DFT results

## MgO6V2Zr (R3), neutral fluorine interstitial, 40-atom supercell
mTASK results
total magnetization of the cell: 15 Bohr magnetons
maximum site-projected spin moment: 2.013 Bohr magnetons

## Cu6LaNi6 (C2/m), nickel-site cobalt (12-fold site), 1 in every 12 substituted
AM05 results
remark: doubtful
total magnetization of the cell: 1.772 Bohr magnetons

## AlNbO4 (P2/c), neutral niobium antisite on the aluminum site, 48-atom supercell
DFT-r2SCAN results
total magnetization of the cell: 2 Bohr magnetons

## LaNa2Se4Y (P2/m), neutral lanthanum self-interstitial, 32-atom supercell
DFT-HSE06 results
remark: doubtful
total magnetization of the cell: 0.500 Bohr magnetons
maximum site-projected spin moment: 0.046 Bohr magnetons

## CsHgNaS2 (Cmme), mercury-site indium, 1 in every 6 substituted
DFT-PBEsol results
total magnetization of the cell: 1 Bohr magnetons
maximum site-projected spin moment: 0.161 Bohr magnetons

## CaO7Ti2Zr (C2), oxygen-site nitrogen (site 3 of 4), 1 in every 21 substituted
DFT-PBEsol results
total magnetization of the cell: 1 Bohr magnetons
maximum site-projected spin moment: 0.609 Bohr magnetons

## O8Sr3V2 (R-3m), vanadium-site hafnium, 1 in every 4 substituted
DFT-r2SCAN results
total magnetization of the cell: 1 Bohr magnetons
maximum site-projected spin moment: 0.242 Bohr magnetons

## Zr2Sn3S10 (P-3m1), Bi substituting for Sn (site 2 of 2), 1 in 9
DFT-r2SCAN results
remark: doubtful
total magnetization of the cell: 0.125 Bohr magnetons
maximum site-projected spin moment: 0.014 Bohr magnetons

## Cl6Na2PbSr (R3), neutral sodium antisite on the strontium site, 40-atom supercell
r²SCAN+rVV10 results
total magnetization of the cell: 1 Bohr magnetons
maximum site-projected spin moment: 0.078 Bohr magnetons

## GeS2 (P4_2/nmc), germanium-site copper, 1 in every 8 substituted
SCAN+rVV10 results
remark: doubtful: the moment doesn't fit the electron count, so bands are partly filled on this k-mesh
total magnetization of the cell: 1.446 Bohr magnetons
maximum site-projected spin moment: 0.231 Bohr magnetons

## TaNbO5 (C2), N substituting for O (site 2 of 6), 10% N
TASK results
total magnetization of the cell: 0.996 Bohr magnetons
maximum site-projected spin moment: 0.624 Bohr magnetons

## InLiO7P2 (P2_1), lithium-site magnesium, 1 in every 6 substituted
r²SCAN+D4 results
remark: doubtful: the cell isn't fully relaxed
total magnetization of the cell: 1 Bohr magnetons
maximum site-projected spin moment: 0.293 Bohr magnetons

## zinc-blende GaP (F-43m), Pt substituting for Ga, 1 in 27
PBE0 results
remark: doubtful
total magnetization of the cell: 3 Bohr magnetons
maximum site-projected spin moment: 0.638 Bohr magnetons

## NiTa2O6 (P42/mnm), Cd substituting for Ni, 1 in 4
optPBE-vdW results
total magnetization of the cell: 6.001 Bohr magnetons
maximum site-projected spin moment: 1.569 Bohr magnetons

## GaO4Ta (Cmmm), oxygen-site fluorine (next to 1 Ga and 2 Ta), 1 in every 16 substituted
rMS-RPBEl results
total magnetization of the cell: 1 Bohr magnetons
maximum site-projected spin moment: 0.325 Bohr magnetons

## In7AlAs5Sb3 (Pm), neutral In vacancy (site 7 of 7), 32-atom cell
DFT-PBEsol results
remark: doubtful
total magnetization of the cell: 0.217 Bohr magnetons
maximum site-projected spin moment: 0.023 Bohr magnetons

## orthorhombic Cu2GeS4Zn, copper-site vanadium, 1 in every 8 substituted
WC results
remark: doubtful: the moment doesn't fit the electron count, so bands are partly filled on this k-mesh
total magnetization of the cell: 3.828 Bohr magnetons
maximum site-projected spin moment: 2.350 Bohr magnetons

## CoPt6In (Pmmm), Ru substituting for Co, 1 in 4
DFT-PBEsol results
remark: doubtful
total magnetization of the cell: 2.883 Bohr magnetons

## Ba2CaS3 (P-3m1), sulfur-site phosphorus (next to 3 Ba and 3 Ca), 1 in every 12 substituted
DFT (LDA) results
total magnetization of the cell: 1 Bohr magnetons
maximum site-projected spin moment: 0.582 Bohr magnetons

## H4N2TeZn (P2_1), neutral missing hydrogen atom (site 4 of 4), 32-atom supercell
Hartree-Fock results
total magnetization of the cell: 1 Bohr magnetons

## Al3As5B2 (Cm), neutral missing arsenic atom (next to 1 B), 30-atom supercell
r²SCAN0 results
total magnetization of the cell: 1 Bohr magnetons

## O2Sr (Cmcm), strontium-site lanthanum, 1 in every 12 substituted
DFT-PBEsol results
total magnetization of the cell: 1 Bohr magnetons
maximum site-projected spin moment: 0.467 Bohr magnetons

## beta-Li3O4Ta (C2/c), tantalum-site germanium, 1 in every 4 substituted
r²SCAN+D3(BJ)-ATM results
total magnetization of the cell: 1 Bohr magnetons
maximum site-projected spin moment: 0.443 Bohr magnetons

## CdIn2O6Sn (R3), neutral cadmium antisite on the indium site (site 2 of 2), 30-atom supercell
DFT-PBEsol results
total magnetization of the cell: 1 Bohr magnetons
maximum site-projected spin moment: 0.137 Bohr magnetons

## Tl2TiFCl4 (P4/mmm), Br substituting for Cl, 1 in 16
PBEsol+U results
total magnetization of the cell: 4 Bohr magnetons
maximum site-projected spin moment: 0.919 Bohr magnetons

## Cs6OTe2 (P-3), tellurium-site iodine, 1 in every 6 substituted
DFT-PBEsol results
remark: doubtful: the moment doesn't fit the electron count, so bands are partly filled on this k-mesh
total magnetization of the cell: 0.749 Bohr magnetons
maximum site-projected spin moment: 0.006 Bohr magnetons

## stannite-type CdCu2Se4Sn, tin-site ruthenium, 1 in every 4 substituted
DFT-PBEsol results
remark: doubtful
total magnetization of the cell: 0.220 Bohr magnetons
maximum site-projected spin moment: 0.078 Bohr magnetons

## double perovskite GdNbO6Sr2, strontium-site yttrium, 12.5% Y doping
DFT-r2SCAN results
total magnetization of the cell: 29 Bohr magnetons
maximum site-projected spin moment: 6.917 Bohr magnetons

## Al2AsInP2 (P6_3mc), arsenic-site silicon, 1 in every 8 substituted
SCAN+rVV10 results
remark: doubtful: the moment doesn't fit the electron count, so bands are partly filled on this k-mesh
total magnetization of the cell: 0.556 Bohr magnetons
maximum site-projected spin moment: 0.095 Bohr magnetons

## hexagonal Al2O4Sr (P6_3), oxygen-site phosphorus (site 2 of 4), 1 in every 24 substituted
DFT-r2SCAN results
total magnetization of the cell: 1 Bohr magnetons
maximum site-projected spin moment: 0.421 Bohr magnetons

## Ba3SrTa2O9 (P63/m), neutral Ba vacancy (6-fold site), 30-atom cell
DFT-PBEsol results
remark: doubtful
total magnetization of the cell: 1.998 Bohr magnetons

## chalcopyrite CdSnAs2 (I-42d), In substituting for Sn, 1 in 8
HISS results
remark: doubtful
total magnetization of the cell: 0.250 Bohr magnetons
maximum site-projected spin moment: 0.027 Bohr magnetons